Computed values

Crystal  Symmetry  Theory  Result
ZnPt6Ni5  Cmmm, no. 65  r²SCAN+SOC  MAE per unit volume 1.10 MJ/m³; magnetocrystalline anisotropy (MCA) 0.22 meV per magnetic atom; μ₀H_K 5.7 T; hardness parameter κ 2.45; upper bound on (BH)_max 46 kJ/m³
BiCrP2O8  P-3m1, no. 164  r²SCAN+SOC  MAE per unit volume -0.067 MJ/m³; magnetocrystalline anisotropy (MCA) -0.062 meV per magnetic atom